{"formula": "removal of one fluorine atom from an isolated BF(OH₂) molecule to leave B(OH₂)", "xc": "r2SCAN-D4//ωB97X-D3(BJ)", "remark": "not checked against measurements; the neutral has a lower form", "D_0 [eV]": 7.42}
{"formula": "gas-phase dissociation NiF(dmap) → Ni(dmap) + F", "case": "dmap: 1-dimethylamino-2-propoxo", "xc": "r2SCAN-D4//ωB97X-D3(BJ)", "remark": "not checked against measurements", "D_0 [eV]": 5.51}
{"formula": "gas-phase dissociation Hf(iPr)(OMe)3 → Hf(OMe)3 + iPr", "xc": "PBE0-D3(BJ)//ωB97X-D3(BJ)", "remark": "not checked against measurements", "D_0 [eV]": 2.82}
{"formula": "gas-phase dissociation SnCl3(SMe) → SnCl3 + SMe", "xc": "r2SCAN-D4//ωB97X-D3(BJ)", "remark": "not checked against measurements", "D_0 [eV]": 2.57}
{"formula": "removal of one iodine atom from an isolated CHFI₂ molecule to leave CHFI", "xc": "ωB97M-V//ωB97X-D3(BJ)", "remark": "not checked against measurements", "D_0 [eV]": 2.03}
{"formula": "the gas-phase dissociation NiOCl → NiCl + O", "xc": "CCSD(T)//ωB97X-D3(BJ)", "remark": "not checked against measurements; some of this molecule's thresholds have a large triples correction", "D_0 [eV]": 3.83}
{"formula": "the gas-phase dissociation B(CF3) → B + CF3", "xc": "CCSD(T)//ωB97X-D3(BJ)", "remark": "not checked against measurements", "D_0 [eV]": 3.38}
{"formula": "gas-phase dissociation PH2(tBu) → PH2 + tBu", "xc": "PBE0-D3(BJ)//ωB97X-D3(BJ)", "remark": "not checked against measurements", "D_0 [eV]": 2.60}